DFT results

Sc2InAlN4 (Cmmm), -1% biaxial strain in the (100) plane / SevenNet-0 (machine-learned potential) / strain energy: 2.968 meV/atom / mean in-plane normal stress in the tension-positive convention: -4.370 GPa
Rh2BaGeAs (#107), (001)-plane biaxial strain: -1.5% / MACE-MPA-0 (machine-learned potential) / strain energy: 3.708 meV/atom / mean in-plane normal stress in the tension-positive convention: -1.841 GPa